Computed values

With r2SCAN meta-GGA, we obtain for the (Sn_Ir + V_Ir) complex in fcc iridium in #225 (ground-state configuration along the migration path) (remark: the same calculation in PBEsol missed its lab check) a defect relaxation volume of -0.4 Å³. With HSE06 on r²SCAN geometries (VASP), we obtain for Bi on Si's site at the coherent twin boundary on (111) in Si in Fd-3m (charge 0, with its carrier, as in a heavily doped crystal, relative to its site in the bulk) (remark: not checked against measurements; the cell has little or no gap) a site energy ΔE in a hexagonal (ABA) stacking environment, 1.2 Å from the central plane of the planar defect of -0.046 eV and a segregation energy in a cubic-stacked layer 2.0 Å from the fault centre of -0.052 eV. Calculations on a free-standing (110) film of 4 cation layers cut from monoclinic (P21/c) Hf0.5Zr0.5O2 (Hf and Zr in alternate planes, bare) with one-shot HSE06 on r²SCAN+rVV10 orbitals and geometries (remark: not checked against measurements; the k-mesh can miss a band edge) yield an electron affinity (EA) based on the bulk conduction band edge, averaged over the top and bottom surfaces of 1.43 eV. Calculations on the reaction [C4H12NSi]* + Mo(CO)6 → [C4H12NSi]Mo(CO)5* + CO at a full inhibitor layer of bis(dimethylamino)dimethylsilane (bound by SiMe2(NMe2)2 + H* → SiC4H12N* + C2H7N; 2.1 per nm²), less one molecule per cell, on amorphous SiO₂ surface bearing 4.1 OH groups per nm² (1.45 nm² supercell, gas pressure 10 Pa) with transition-state theory on r²SCAN+rVV10 (remark: not checked against measurements; an unconfirmed saddle; one patch of a glass that a learned potential made; the reference layer relaxed to a lower form; the slab has a lower form; with estimated vibrations) yield a log10 of net reaction events per site per second at 150 °C, disregarding competing reactions of -14.2, a log10 of net reaction events per site per second at 250 °C, disregarding competing reactions of -11.4 and a log10 of net reaction events per site per second at 350 °C, disregarding competing reactions of -9.5. With r2SCAN meta-GGA, we obtain for an O vacancy in amorphous In-Zn oxide (In:Zn = 1:1) (162-atom sample no. 4) (remark: a learned potential made the glass; not checked against measurements; the RPA puts such levels lower in energy) a +2/0 transition level depth below the conduction band edge, from the global-minimum site of each charge state of -0.50 eV. With r²SCAN+rVV10, we obtain for ZrCl4 adsorbed on a full inhibitor layer of (dimethylamino)trimethylsilane (bound by SiMe3(NMe2) → SiC5H14N* + ½ H2; 2.0 per nm²) on bare (110) face of tungsten (1.48 nm² of surface per supercell) (remark: the inhibitors move aside, over an unknown barrier) a closest approach of the molecule's Cl to any surface W atom of 2.54 Å, a closest approach of the molecule's Zr to any surface W atom of 2.64 Å, a precursor Zr height above the top non-hydrogen atom of the undisturbed layer of -2.5 Å and a Bader net charge of the adsorbate of -1.06 e. With HSE06 hybrid DFT, we obtain for the (P_Si + P_Si) complex in beta-silicon nitride (ground-state structure at each charge state q) (remark: the pair may not be bound; not checked against measurements) a relaxation volume for q = +2, EF at the VBM of -5.8 Å³, an Ω_rel for q = +2 with EF at the conduction-band minimum of -1.4 Å³, a dE_f/dε_∥ ((001) biaxial strain, tension positive, charge state +2, EF = E_VBM) of 112 meV/%, a strain sensitivity of the defect formation energy under [100] uniaxial tensile stress, signed minimum over orientations (q = +2, Fermi level at VBM) of 22 meV/% and a max ∂E_form/∂ε for [100] uniaxial stress, tension positive, maximum taken over orientations, charge state q = +2, εF = VBM of 41 meV/%. With r²SCAN-D4//ωB97X-D3(BJ), we obtain for the gas-phase ion-pair dissociation e⁻ + SnF₂Cl₂ → SnFCl₂⁺ + F⁻ + e⁻ (remark: not checked against measurements) an Eth (thermochemical, 0 K) of 10.38 eV. With r2SCAN meta-GGA, we obtain for an O atom (bonded to 1 In and 2 Zn; 3.82 Å from the defect) at interstitial H (charge -1; as a hydroxyl; nearest metals Ga at 2.4 Å, Ga at 2.4 Å, Zn at 2.6 Å, Zn at 3.1 Å and Zn at 3.1 Å) in amorphous InGaZnO4 (remark: not checked against measurements; a learned potential made the glass; metals trap two of the electrons, and in HSE06 such forms are almost never as stable as charge +1; includes a lasting rearrangement of the glass; without the cell's charged background, about 0.2 eV higher per unit of positive charge; with the core hole its sign may differ) an O 1s XPS binding energy shift (initial-state approximation) referenced to the mean of all O sites in the defect-free film of -0.61 eV and a ΔEB(O 1s, initial state) with respect to the same site in the defect-free cell of 0.05 eV. Calculations on the aqueous cleavage of the Si-O bond of Si(OH)3-OSi(OH)3 (a cluster model of SiO2) by water (helped by acetic acid) (3 added explicit waters, c(etchant) = 1 mol/L, along the associative path) with PBE0-D3(BJ)/SMD//B3LYP-D4 (remark: this method missed its lab check) yield a Gibbs free energy of association of the separated reactants into the reactant complex at 25 °C of -3.1 kJ mol⁻¹, a ΔG‡(TS1) relative to separated reactants (Si–O formation + 2 H transfers, 25 °C) of 66.0 kJ mol⁻¹, a relative free energy ΔG of the adduct IM1 at 25 °C (separated reactants taken as zero) of 63.5 kJ mol⁻¹, a relative Gibbs energy of TS2 (2 H transfers, 25 °C, separated reactants = 0) of 78.0 kJ mol⁻¹, a G(INT2, adduct) − G(separated reactants) at 25 °C of 70.1 kJ mol⁻¹ and a relative free energy of the product complex (PC) at 25 °C, with the sum of the isolated reactants set to zero of 15.1 kJ mol⁻¹. With r²SCAN ΔSCF on r²SCAN+rVV10 geometries, we obtain for an O atom (bonded to C, and to Hf of the surface; accepting an H bond from O) of intact adsorbed hexafluoroacetylacetone (enol) on fluorinated monoclinic HfO2(-111), with 18.3 F per nm² (coverage 0.76 per nm²) (remark: not checked against measurements; the surface is metastable, as it has a lower form; a bond of the surface opens) a core-level O 1s binding-energy shift (relative to O bonded to C in gaseous Hhfac) of 0.19 eV, an initial-state part of the O 1s shift (relative to O bonded to C in gaseous Hhfac) of 1.41 eV and a final-state (screening) part of the O 1s shift (relative to O bonded to C in gaseous Hhfac) of -1.22 eV. Calculations on the reaction iPrOH → OiPr* + H* (by O-H scission; iPrOH = isopropanol) on bare (0001) face of ruthenium (1.01 nm² supercell, gas pressure 10 Pa) with transition-state theory on optB88-vdW//r²SCAN+rVV10 (remark: r2SCAN+rVV10 missed its lab check on sticking probabilities; assumes that the H is carried off; with estimated vibrations) yield a log10 of net reaction events per site per second at 150 °C, disregarding competing reactions of 4.3, a log10 of net reaction events per site per second at 250 °C, disregarding competing reactions of 3.7, a log10 of net reaction events per site per second at 350 °C, disregarding competing reactions of 3.2 and a log10 of net reaction events per site per second at 450 °C, disregarding competing reactions of 2.9. Calculations on the gas-phase dissociative electron attachment e⁻ + Ru(Me-amd)(CO)2 → Ru(CO)2⁻ + Me-amd (Me-amd: N,N'-dimethylacetamidinato) with PBE0-D3(BJ)//ωB97X-D3(BJ) (remark: not checked against measurements) yield an Eth (thermochemical, 0 K) of 2.59 eV. Calculations on cyclo[CH₂CH₂CH₂CH₂CH₂CH₂]_ads → cyclo[CH₂CH₂CH₂CH₂CH₂CH]_ads + H_ads at the molybdenum (321) surface with r²SCAN+rVV10//rev-vdW-DF2 (remark: the same calculation in rev-vdW-DF2 missed its lab check) yield an activation barrier relative to the adsorbed reactant of 0.56 eV and an Ea,app (from the gas-phase reactant) of -0.29 eV. Calculations on the point defect P_Al in wurtzite aluminum nitride (charge +1, spin 1/2, about Cs symmetry, nucleus: Al with 4 N at 1.86 to 1.93 Å, 3.15 Å from the atom with the most spin, mean of 2 alike) with PBEsol on HSE06 geometries (remark: this charge is never the stable one) yield a ²⁷Al quadrupolar coupling constant of 5.44 MHz and a spin-up minus spin-down electron count in the atom's Voronoi cell of 0.017 electrons. Calculations on Ni-doped Pbcn HfO₂ (6.25 cat.% Ni) with compensating O vacancies on 3.12% of O sites (cell and ions relaxed to zero stress, single Hf₃₀Ni₂O₆₂ SQS cell) with r²SCAN+rVV10 (remark: not checked against measurements) yield a minimum pseudocubic lattice parameter of 4.947 Å, a middle pseudocubic lattice parameter of 5.171 Å and a pseudocubic long-axis length of 5.601 Å. Calculations on the gas-phase ion-pair formation e⁻ + Mg(tBu)Cl → MgCl⁻ + tBu⁺ + e⁻ with r²SCAN-D4//ωB97X-D3(BJ) (remark: not checked against measurements) yield an Eth (thermochemical, 0 K) of 7.07 eV. With DFT (PBEsol), we obtain for perovskite-phase SrTiO₃ with Ba occupying 3 of the Sr sites in 4 formula units (lowest arrangement found, (111) film at -2% biaxial strain, space group Pm) (remark: not checked against measurements; for one orientation of the dopants) an energy cost of straining the stress-free cell of 50.4 meV per formula unit and an average biaxial stress (+ tensile, − compressive) of -7.1 GPa. Calculations on the dissociation of adsorbed Zn(C₂H₅)Cl into adsorbed Zn(C₂H₅) and Cl on Rh(111) with RPBE//rev-vdW-DF2 (remark: no saddle, as the path falls straight to the products; a reactant or product has no intact minimum) yield a highest energy on the proposed pathway, relative to the vapour-phase reactant of -0.59 eV. Calculations on (1-ethyl-1,4-cyclohexadiene)(ethylbenzene)ruthenium adsorbed on a full inhibitor layer of acetic acid (bound by AcOH → C2H3O2* + ½ H2; 5.6 per nm²) on bare TiN(100) (1.78 nm² cell) with optB88-vdW//r²SCAN+rVV10 (remark: not checked against measurements; its electronic state is in doubt) yield a molecular ΔE_ads (negative for binding) of -0.75 eV. With r2SCAN meta-GGA, we obtain for F at the coincidence-site interface joining W(001) to TiN(001) (solute coverage 1 atom per 0.80 nm², 8:9 coincidence cell, 45° rotation, TiN strained -0.2% and -0.2%) (remark: not checked against measurements; an idealized interface, with no sites tried inside the TiN) an E_seg^FS, solute from a bulk substitutional site in W to the TiN fracture surface (negative = binding) of -6.79 eV. With r²SCAN with HSE06 band edges, we obtain for Nb on Ge's site in zinc-blende GeSi in F-43m (with the pure elements as reservoirs) (remark: not checked against measurements) a defect formation energy at mid-gap of 2.86 eV and an equilibrium charge state for a mid-gap Fermi level of -1 e. Calculations on the (Sc_Si + Hᵢ) complex in 4H-silicon carbide (4H polytype, charge -2, Cs symmetry, local vibrational mode: the 2nd highest of 3) with r2SCAN meta-GGA yield a harmonic vibrational frequency of 1333 cm^-1, a harmonic vibrational frequency (96-site supercell, single k-point) of 1332 cm^-1 and a harmonic vibrational frequency of the deuterated defect (H → D) of 1004 cm^-1. Calculations on a hydroxyl's O at interstitial H (charge +1) in amorphous oxide of In and Ga in the atomic ratio 1:1 with r²SCAN ΔSCF (remark: a learned potential made the glass; without the cell's charged background, about 0.2 eV higher per unit of positive charge; some sites include a lasting rearrangement of the glass) yield an O 1s XPS binding-energy shift from the element's mean in the defect-free film (16-site average) of 1.31 eV, a ΔBE(O 1s) relative to the O mean in the defect-free film (min of 16 sites) of 0.53 eV, a highest of 16 site-resolved oxygen 1s binding-energy shifts, with the oxygen mean in the defect-free film taken as zero of 2.12 eV, an O 1s core-level shift (CLS) averaged over the 3 sites with 2 In as bonded neighbours and referenced to the mean O binding energy in the defect-free film of 1.04 eV, an average O 1s binding energy of the 5 sites bonded to 2 In and 1 Ga minus the average for O in the defect-free film of 1.57 eV and an O 1s core-level shift (CLS) averaged over the 3 sites with 3 In as bonded neighbours and referenced to the mean O binding energy in the defect-free film of 1.41 eV.